* ScNi2Al3 (P63/mmc, hexagonal), neutral Al monovacancy (V_Al) (4-fold site), 48-site supercell: AM05 average DOS within approximately ±0.4 eV of the Fermi level 0.429 states/eV per atom
* γ-TiAl (P4/mmm), Ru substituting for Ti, 25% Ru: DFT-HSE06 average DOS within approximately ±0.4 eV of the Fermi level 0.566 states/eV per atom